| crystal | system | functional | remark | permanent energy change of the relaxed substrate and any sputtered or scattered species at rest, referenced to the unbombarded substrate and free projectile [eV] |
|---|---|---|---|---|
| bare (100) face of Si with tilted dimers in p(2×2) periodicity | one impact of a neutral 25 eV Ne atom, incident along the normal, aimed at a point 0.1 Å from the highest Si atom, on a line that passes 0.10 Å from Si at the top and 1.82 Å from Si 1.4 Å below the top, slab at 0 K | r2SCAN+rVV10 on r2SCAN geometries | not checked against measurements; the slab is thin for this impact; not converged with the k-mesh; one trajectory, not a mean | 5.62 |